Computed values

compound & functional & remark & vacancy-mediated migration barrier of substitutional Cu on Al sites along [1-10], as an Cu–vacancy pair [eV] & vacancy-mediated migration barrier of substitutional Cu on Al sites along [11-2], as an Cu–vacancy pair [eV] & barrier to copper migration by an interstitial or interstitialcy mechanism along [1-10] [eV] & barrier to copper migration by an interstitial or interstitialcy mechanism along [11-2] [eV] \\
\hline
diffusion of copper along the Σ3 (111)[1-10] symmetrical tilt grain boundary in face-centered cubic aluminum & RPBE & the same calculation in r2SCAN missed its lab check & 0.44 & 0.44 & 0.41 & 0.41 \\